First-principles data

Q: What does r2SCAN give for Al<sub>2</sub>Ru<sub>4</sub>NbTi (R-3m, No. 166) (remark: doubtful: it includes the strain energy of another functional's geometry)?
A: The ΔH<sub>f</sub> is -0.77 eV/atom.

Q: What does PBEsol give for NiCuSe<sub>2</sub> (P3m1, No. 156)?
A: The ΔH<sub>f</sub> is -0.14 eV/atom.

Task: estimate the revTPSS result for a free-standing 2D crystal of Al<sub>4</sub>P<sub>3</sub>N (remark: doubtful: it includes the strain energy of another functional's geometry).
Answer: ΔH<sub>f</sub> -0.14 eV/atom

Task: estimate the SevenNet-0 (machine-learned potential) result for W2Cr5 (C2/m).
Answer: ΔH<sub>f</sub> -0.05 eV/atom

Task: estimate the PET-OMat-S (machine-learned potential) result for BiSnSbTe<sub>4</sub> (R3m, No. 160) (remark: doubtful: it includes the strain energy of another functional's geometry).
Answer: ΔH<sub>f</sub> -0.21 eV/atom

Q: What does MACE-MPA-0 (machine-learned potential) give for BTaO4 (I41/amd)?
A: The ΔH<sub>f</sub> is -2.85 eV/atom.

Q: What does PBE give for Ti<sub>2</sub>HfC<sub>3</sub> (Immm, No. 71) (remark: doubtful: it includes the strain energy of another functional's geometry)?
A: The ΔH<sub>f</sub> is -0.86 eV/atom.

Task: estimate the PBE result for GaCaN (P4/nmm, No. 129) (remark: doubtful: it includes the strain energy of another functional's geometry).
Answer: ΔH<sub>f</sub> -0.64 eV/atom

Task: estimate the PBEsol result for PdTiSi<sub>2</sub> (Pmc2<sub>1</sub>, No. 26).
Answer: ΔH<sub>f</sub> -0.55 eV/atom

Q: What does SevenNet-l3i5 (machine-learned potential) give for monoclinic Ge2MoSi2Ta (C2/m, #12)?
A: The ΔH<sub>f</sub> is -0.28 eV/atom.

Task: estimate the LDA result for Sn3C2Ge (P3m1) (remark: doubtful: it includes the strain energy of another functional's geometry).
Answer: ΔH<sub>f</sub> 0.76 eV/atom

Q: What does PBE give for Sc<sub>2</sub>Ga<sub>4</sub>InYN<sub>8</sub> (I-4m2, No. 119) (remark: doubtful: it includes the strain energy of another functional's geometry)?
A: The ΔH<sub>f</sub> is -0.74 eV/atom.

Q: What does PBE+D3(BJ) give for CrMoO<sub>5</sub>S (Pm, No. 6)?
A: The ΔH<sub>f</sub> is -1.51 eV/atom.

Q: What does r2SCAN give for Zn<sub>3</sub>CdSe<sub>2</sub>Te<sub>2</sub> (Cmm2, No. 35)?
A: The ΔH<sub>f</sub> is -0.66 eV/atom.

Task: estimate the PBE result for SrCu2B2O6 (I4/mcm) (remark: not the ground state).
Answer: ΔH<sub>f</sub> -1.91 eV/atom

Q: What does MACE-MPA-0 (machine-learned potential) give for NbSeTe (P6<sub>3</sub>mc, No. 186) (remark: doubtful: it includes the strain energy of another functional's geometry)?
A: The ΔH<sub>f</sub> is -0.65 eV/atom.